1. B7 N5 P2 (I-4m2, no. 119): LDA average electron effective mass 0.83 mₑ
2. ordered Y3Zn0.5Hg1.5In (I4mm, no. 107): r²SCAN+SOC atomic volume 25.3 Å^3/atom